Simulation summary

* HfPtS4 (space group I41md): rSCAN (remark: doubtful: it includes the strain energy of another functional's geometry) formation enthalpy -0.83 eV atom⁻¹
* Zr8Cr (space group I4/mmm): DFT (r2SCAN) formation enthalpy 0.19 eV atom⁻¹
* Ti$_2$ReGa$_2$ (space group P4/mbm): DFT (r2SCAN) formation enthalpy -0.47 eV atom⁻¹
* YbCoIn$_5$ (space group P4/mmm): DFT (r2SCAN) formation enthalpy -0.29 eV atom⁻¹